hydrogen interstitial (H_i) in amorphous In-Si oxide with In:Si = 14:1, 152-atom model no. 6
functional: r2SCAN + transition-state theory
remark: a learned potential made the glass; not checked against measurements
isotope ratio of diffusion coefficients D_H/D_D at T = 100 °C: 1.5
isotope ratio of diffusion coefficients D_H/D_D at T = 200 °C: 1.4
isotope ratio of diffusion coefficients D_H/D_D at T = 300 °C: 1.3
isotope ratio of diffusion coefficients D_H/D_D at T = 400 °C: 1.3

interstitial H in amorphous In-Ga-Zn oxide (In:Ga:Zn = 1:3:2), 168-atom sample no. 1
functional: r2SCAN + transition-state theory
remark: a learned potential made the glass; not checked against measurements
isotope ratio of diffusion coefficients D_H/D_D at T = 100 °C: 2.4
isotope ratio of diffusion coefficients D_H/D_D at T = 200 °C: 1.9

interstitial H in amorphous In-Ga-Sn-Zn oxide (In:Ga:Sn:Zn = 2:1:1:2), 145-atom sample no. 4
functional: r2SCAN + transition-state theory
remark: a learned potential made the glass; not checked against measurements
isotope ratio of diffusion coefficients D_H/D_D at T = 100 °C: 1.5
isotope ratio of diffusion coefficients D_H/D_D at T = 200 °C: 1.4
isotope ratio of diffusion coefficients D_H/D_D at T = 300 °C: 1.4
isotope ratio of diffusion coefficients D_H/D_D at T = 400 °C: 1.4